Computed values

Compound & Space group & Theory & Remark & Result \\
\hline
KRbSZn & F$\bar{4}$3m, No. 216 & GGA-PBEsol & - & G$_{H}$ 9.72 GPa; Young's modulus (Voigt–Reuss–Hill average) 25.00 GPa; c$_{11}$ 28.80 GPa; c$_{12}$ 14.80 GPa; c$_{44}$ 12.11 GPa \\
ordered CdS$_{0.5}$Se$_{0.25}$Te$_{0.25}$ & P3m1, No. 156 & GGA-PBEsol & - & c$_{44}$ 12.28 GPa; ν$_{H}$ 0.373; longitudinal wave velocity of the polycrystalline aggregate 3.646 km s⁻¹; transverse wave speed c$_{T}$ in a polycrystalline solid 1.641 km s⁻¹; Debye temperature from elastic wave velocities 181.7 K \\
Al$_{2}$B$_{2}$GaP$_{5}$ & R3m, No. 160 & r²SCAN & - & energy at which optical absorption first reaches 10 per micrometre 3.140 eV; reflectance at 589 nm 28.81 %; refractive index at 589 nm 3.316; extinction coefficient at 589 nm 0.047; refractive index at 193 nm 1.888; extinction coefficient at 193 nm 3.107 \\
La$_{2}$Sb$_{2}$Te$_{3}$ & R$\bar{3}$m, No. 166 & HSE & doubtful: it includes the strain energy of another functional's geometry & formation energy from the elements -0.29 eV/atom \\